Simulation summary

[HSE06] Cu₂B₂S₃Se in C2, phosphorus on the sulfur site (P_S) (site 2 of 2), substituted fraction x = 1/12: calculated largest E_g near the Fermi energy = 1.531 eV, calculated HOMO-LUMO energy gap ΔE_HL = 0.776 eV, total spin moment m_s of the cell = 1 μ_B, max. atomic spin moment m_s = 0.189 μ_B
[MS-B86bl] SrZrO₃ in C2/m, neutral zirconium interstitial (Zrᵢ), periodic cell with 40 atoms (remark: doubtful: the moment doesn't fit the electron count, so bands are partly filled on this k-mesh): calculated largest E_g near the Fermi energy = 2.377 eV, calculated HOMO-LUMO energy gap ΔE_HL = 0.000 eV